DFT results

1. monoclinic indium telluride chloride (InTeCl) [#6]: r²SCAN, of the electrons alone, at long wavelengths birefringence 0.430, refractive index 2.331
2. orthorhombic Y5Pt3 intermetallic [#62]: DFT-r2SCAN volume 25 Å³/atom
3. monoclinic lithium zinc aluminum oxide Li2ZnAl2O5 [#4]: DFT-r2SCAN static dielectric constant 7
4. MgSiN2 [Pmc21]: DFT-r2SCAN volume 11 Å³/atom
5. trigonal lithium zinc silicide Li5Zn2Si2 [#164]: r²SCAN+rVV10 volume 14 Å³/atom
6. Rb2LuInF6 [I4/m]: DFT-r2SCAN electronic permittivity by r2SCAN 2.53
7. monoclinic La2CuSBr5 [#8], temperature: 300: Boltzmann equation in PET-MAD, on a structure that the potential relaxed and DFT didn't mean lattice thermal conductivity at 300 K by the Boltzmann equation in a learned potential 1.31 W/(m K), lattice thermal conductivity in its best direction at 300 K by the Boltzmann equation in a learned potential 1.92 W/(m K), lattice thermal conductivity in its worst direction at 300 K by the Boltzmann equation in a learned potential 0.60 W/(m K), ratio of the best direction's lattice thermal conductivity to the worst's at 300 K by the Boltzmann equation in a learned potential 3.18, mean lattice thermal conductivity with one isotope of each element at 300 K by the Boltzmann equation in a learned potential 1.31 W/(m K), mean width of the phonons, as a share of their frequency, at 300 K by the Boltzmann equation in a learned potential 3.1 %
8. tetragonal titanium niobium boride TiNb2B2 [#127]: DFT-r2SCAN volume 12 Å³/atom
9. cubic barium iodide (BaI2) [#225]: r²SCAN+rVV10 formation energy -2.1 eV/atom [measured: BaI2 (C23, Pnma): formation enthalpy -605.4 kJ/mol, or -2.092 eV/atom (298 K)]
10. orthorhombic cesium tin sulfide Cs2SnS3 [#63]: DD-r²SCANH with spin-orbit coupling calculated band gap 3.0 eV
11. bartelkeite (PbFeGe3O7(OH)2·H2O): r²SCAN+U largest atomic moment 3.45 μB, magnetisation 0.00 T, lead of parallel spins over the best other order -2 meV per magnetic atom
12. rhombohedral ordered K2Se0.5S0.5 [#166]: DFT-r2SCAN formation energy -1.3 eV/atom
13. orthorhombic platinum tin telluride PtSnTe [#29]: DFT-r2SCAN volume 23 Å³/atom
14. tetragonal strontium aluminum telluride SrAl2Te4 [#97]: DFT-r2SCAN magnetic moment 0.0 μB/atom
15. hexagonal boron triiodide (BI3) [#194]: r²SCAN+rVV10 formation energy 0.0 eV/atom [measured: BI3 (P63/m): formation enthalpy -37 kJ/mol]
16. tetragonal beryllium gallium telluride BeGa2Te4 [#82]: DFT-r2SCAN mobility with 10¹⁹ electrons per cm³ at 300 K by AMSET 134 cm²/(V s)